DFT results

* trigonal Ce₂S₂Te [P-3m1], lattice parameters set to Lu₂S₂Te values: DFT-PBEsol C44 51.02 GPa, maximum local spin moment 0.853 μB, Poisson's ratio (Voigt–Reuss–Hill average) 0.357, longitudinal wave velocity of the polycrystalline aggregate 4.283 km s⁻¹, transverse acoustic velocity vT in polycrystalline form 2.022 km s⁻¹, Debye temperature (elastic) 233.7 K
* Mo2CrTaN4 [P-3m1], on the lattice of Mo2CrRuN4: MACE-MPA-0 (machine-learned potential) C44 198.3 GPa, Poisson's ratio (Voigt–Reuss–Hill average) 0.323, longitudinal wave velocity of the polycrystalline aggregate 8.571 km s⁻¹, transverse acoustic velocity vT in polycrystalline form 4.380 km s⁻¹, Debye temperature (elastic) 688.8 K
* tetragonal YCo₂As₂ [I4/mmm]: PET-OMat-S (machine-learned potential) C44 54.22 GPa, Poisson's ratio (Voigt–Reuss–Hill average) 0.283, longitudinal wave velocity of the polycrystalline aggregate 5.091 km s⁻¹, transverse acoustic velocity vT in polycrystalline form 2.801 km s⁻¹, Debye temperature (elastic) 369.5 K
* trigonal Mg₂Zn₂Se₃Te [P3m1]: PET-OMat-S (machine-learned potential) C44 15.40 GPa, Poisson's ratio (Voigt–Reuss–Hill average) 0.322, longitudinal wave velocity of the polycrystalline aggregate 4.061 km s⁻¹, transverse acoustic velocity vT in polycrystalline form 2.079 km s⁻¹, Debye temperature (elastic) 231.4 K
* tetragonal LiHg₂TlS₄ [I-42m]: SevenNet-0+D3(BJ) (machine-learned potential) C44 12.27 GPa, Poisson's ratio (Voigt–Reuss–Hill average) 0.433, longitudinal wave velocity of the polycrystalline aggregate 2.972 km s⁻¹, transverse acoustic velocity vT in polycrystalline form 1.022 km s⁻¹, Debye temperature (elastic) 119.2 K
* tetragonal Ag₂CuInS₄ [I-42m]: PET-OMat-S (machine-learned potential) C44 20.33 GPa, Poisson's ratio (Voigt–Reuss–Hill average) 0.400, longitudinal wave velocity of the polycrystalline aggregate 4.041 km s⁻¹, transverse acoustic velocity vT in polycrystalline form 1.651 km s⁻¹, Debye temperature (elastic) 197.2 K
* tetragonal Ti₃Pb [I4/mmm]: PET-OMAD-S (machine-learned potential) C44 58.90 GPa, Poisson's ratio (Voigt–Reuss–Hill average) 0.323
* hexagonal Ta₁₂AlSi₅C₆ [P-62m]: PET-OMAD-S (machine-learned potential) C44 172.1 GPa, Poisson's ratio (Voigt–Reuss–Hill average) 0.288, longitudinal wave velocity of the polycrystalline aggregate 5.266 km s⁻¹, transverse acoustic velocity vT in polycrystalline form 2.872 km s⁻¹, Debye temperature (elastic) 399.2 K
* V7Ir [I4/mmm]: PET-OMat-S (machine-learned potential) C44 52.09 GPa, Poisson's ratio (Voigt–Reuss–Hill average) 0.353, longitudinal wave velocity of the polycrystalline aggregate 5.869 km s⁻¹, transverse acoustic velocity vT in polycrystalline form 2.799 km s⁻¹, Debye temperature (elastic) 394.1 K
* Hf4ZrS9Se [P3m1]: SevenNet-l3i5+D3(BJ) (machine-learned potential) C44 15.48 GPa, Poisson's ratio (Voigt–Reuss–Hill average) 0.241
* tetragonal HfCu₂Zn [P4/mmm]: MACE-MPA-0 (machine-learned potential) C44 58.62 GPa, Poisson's ratio (Voigt–Reuss–Hill average) 0.355, longitudinal wave velocity of the polycrystalline aggregate 3.557 km s⁻¹, transverse acoustic velocity vT in polycrystalline form 1.684 km s⁻¹, Debye temperature (elastic) 228.1 K
* cubic Cu₂Ge [Fm-3m]: DFT (LDA) C44 31.83 GPa, Poisson's ratio (Voigt–Reuss–Hill average) 0.422, longitudinal wave velocity of the polycrystalline aggregate 4.508 km s⁻¹, transverse acoustic velocity vT in polycrystalline form 1.652 km s⁻¹, Debye temperature (elastic) 231.0 K
* Cd2SnSiP4 [I-4]: PET-OMAD-S (machine-learned potential) C44 42.62 GPa, Poisson's ratio (Voigt–Reuss–Hill average) 0.304, longitudinal wave velocity of the polycrystalline aggregate 5.067 km s⁻¹, transverse acoustic velocity vT in polycrystalline form 2.691 km s⁻¹, Debye temperature (elastic) 315.1 K
* tetragonal Hf₃ZrCu₄ [P4/mmm]: MACE-MPA-0 (machine-learned potential) C44 61.99 GPa, Poisson's ratio (Voigt–Reuss–Hill average) 0.339, longitudinal wave velocity of the polycrystalline aggregate 3.993 km s⁻¹, transverse acoustic velocity vT in polycrystalline form 1.969 km s⁻¹, Debye temperature (elastic) 255.8 K
* rhombohedral TiZr₃S₆Se₂ [R-3m]: vdW-DF2 C44 25.83 GPa, Poisson's ratio (Voigt–Reuss–Hill average) 0.246, longitudinal wave velocity of the polycrystalline aggregate 4.497 km s⁻¹, transverse acoustic velocity vT in polycrystalline form 2.609 km s⁻¹, Debye temperature (elastic) 294.2 K
* tetragonal HfV₃ [P4/nmm]: SevenNet-l3i5 (machine-learned potential) C44 22.68 GPa, Poisson's ratio (Voigt–Reuss–Hill average) 0.417, longitudinal wave velocity of the polycrystalline aggregate 4.534 km s⁻¹, transverse acoustic velocity vT in polycrystalline form 1.714 km s⁻¹, Debye temperature (elastic) 231.2 K